Calculated properties

Q: What does DFT-PBEsol give for the band of the torsion of OH bonded to Si (one mode per cell) at the reacting site after the step O-H* + Hf(MeCp)2Me(OMe) → O-Hf(MeCp)Me(OMe)* + MeCpH on Q³ α-cristobalite SiO2(101) surface (4.9 SiOH nm⁻²) (in-plane cell area of 1.6 nm²) (remark: not checked against measurements; the product may have lower forms)?
A: The IR intensity per cell with the field normal to the surface is 8.0 km/mol.

Q: What does HSE06 ΔSCF on r2SCAN geometries give for an In atom (with a share of the trapped electrons; neighbours O at 2.14, 2.20 and 2.27 Å; nearest metal In at 2.84 Å; 3.62 Å from the defect) at interstitial H (charge -1; as a hydroxyl; nearest metals Zn at 2.5 Å, In at 2.7 Å, In at 2.8 Å, In at 3.0 Å and Zn at 3.1 Å) in amorphous oxide with a metal composition of In:Ga:Zn = 2:1:2 (remark: not checked against measurements; a learned potential made the glass; metals trap two of the electrons, and in HSE06 such forms are almost never as stable as charge +1; includes a lasting rearrangement of the glass; without the cell's charged background, about 0.2 eV higher per unit of positive charge)?
A: The In 3d BE shift vs. mean In BE of the defect-free film is -0.11 eV.

Task: estimate the r2SCAN on HSE06 geometries result for a Pt substitutional on Ti (Pt(Ti)) in rutile (titania) (charge +1, spin 1/2, about C1 symmetry, nucleus: O with 1 Pt at 1.97 Å and 2 Ti at 1.98 Å, 2.76 Å from the atom with the most spin) (remark: in a test radical the isotropic part was over 25% off the all-electron value).
Answer: isotropic hyperfine parameter a for ¹⁷O -3.50 MHz and ¹⁷O anisotropic HFCC A_aniso (A∥ = A_iso + 2A_aniso) -5.83 MHz

Q: What does transition-state theory on rev-vdW-DF2//r2SCAN+rVV10 give for the reaction GeH3CH3(g) → GeH2CH3* + H* (dissociative adsorption; GeH2CH3 goes to the Ge rest atom and H to the Ge adatom) at an adatom and the nearest rest atom (bare Ge and bare Ge) on 2×2 adatom structure of clean Ge(111) (A = 1.66 nm² per surface cell) (remark: r2SCAN+rVV10 missed its lab check on barriers; a lower path may exist)?
A: The log rate (base 10, s⁻¹ per free site) with the gas at 1 Torr as the initial state, at 300 °C is -3.6, the log rate (base 10, s⁻¹ per free site) with the gas at 1 Torr as the initial state, at 400 °C is -2.9, the log rate (base 10, s⁻¹ per free site) with the gas at 1 Torr as the initial state, at 500 °C is -2.3, the log10 k (s⁻¹) for barrier crossing from the adsorbed state, 300 °C is 4.0, the log10 k (s⁻¹) for barrier crossing from the adsorbed state, 400 °C is 5.0 and the log10 k (s⁻¹) for barrier crossing from the adsorbed state, 500 °C is 5.7.

Task: estimate the optB86b-vdW on r2SCAN geometries result for a Hf substitutional on Al (Hf(Al)) in Ni2Al3 (P-3m1) (lowest of the nonequivalent sites, elemental-reference or zero-vacancy-energy bounds for the rich limits, equilibrium with other compounds disregarded) (remark: not checked against measurements).
Answer: solution energy of Hf under Ni-rich conditions, relative to bulk Hf -0.04 eV and solution energy of Hf under Al-rich conditions, relative to bulk Hf 0.99 eV

Q: What does r2SCAN+rVV10 give for Al at the coincidence interface of Cu(111) with two sheets of 2H-MoS2 (1 solute per 1.04 nm², 19:12 surface unit cell match, twist angle 6.6°, MoS2 strain -0.2% and -0.2%) (remark: not checked against measurements; an idealized interface, with no sites tried inside the MoS2; includes a transfer of charge that parted faces wouldn't have)?
A: The E_seg,FS (solute, bulk Cu substitutional site to MoS2 fracture surface, negative if bound) is 2.83 eV.

Task: estimate the DFT-r2SCAN result for an In atom (bonded to 5 O; 2.74 Å from the defect) at interstitial H (charge +1; as a hydroxyl; nearest metals In at 2.5 Å, In at 2.7 Å, In at 2.7 Å, In at 2.8 Å and In at 2.9 Å) in amorphous In-Ga-O with In:Ga = 2:1 (remark: such values missed their lab check, which had only other elements; a learned potential made the glass).
Answer: quadrupole coupling constant C_Q of ¹¹⁵In -200 MHz and quadrupole asymmetry parameter η 0.52

Q: What does PBE0-D3(BJ) on r2SCAN+rVV10 geometries give for the reaction Te-O + NH3 → Te-NH2 + H-O of one molecule with one Te-O bond in vitreous TeO2 (one typical bond, r = 1.99 Å, θ(Te–O–Te) = 123°, nearest neighbors of attacked Te: 4 O, of leaving O: 2 Te) (remark: a learned potential made the glass)?
A: The calculated Γ-point band gap of the cell before the molecule is introduced is 4.59 eV and the calculated band gap Eg of the simulation cell (Γ point, pre-reactive complex) is 4.38 eV.